Crystal, Symmetry, Theory, Remark, "E_mix (ref. BaCdOS and BaZnOS, both P63mc) [meV per atom]"
ordered BaZn0.75Cd0.25OS, Cm, BLYP, doubtful: it includes the strain energy of another functional's geometry, 1.015